Calculated properties

ScAu₂Sn (space group P4/mmm) by HSE → calculated VBM–CBM gap 0.00 eV
HfTi₃Ta₄Ge₄ (space group I4mm) by GGA-PBEsol → calculated VBM–CBM gap 0.00 eV
In₆NP₂As₃ (space group P3m1), under biaxial strain of +1% in the (0001) plane by HSE → calculated VBM–CBM gap 0.00 eV
InBNAs (space group R3m) by HSE → calculated VBM–CBM gap 0.00 eV
Sn₄CdTe₅ (space group I4), same cell size and shape as Sn₄GeTe₅ by HISS → calculated VBM–CBM gap 0.00 eV
Mn2SnS4 (space group Cmmm) by HSE → calculated VBM–CBM gap 1.58 eV
HfSnSe₂Te₂ (space group C2/m), under biaxial strain of +1% in the (100) plane by mBEEF → calculated VBM–CBM gap 0.00 eV
lithium indium ditelluride (space group P3̄m1), uniaxially strained by -0.75% along [112̄0] by LDA → calculated VBM–CBM gap 0.00 eV; vs expt.: unstrained LiInTe2 (tetragonal, I-42d): band gap 1.5 eV (direct)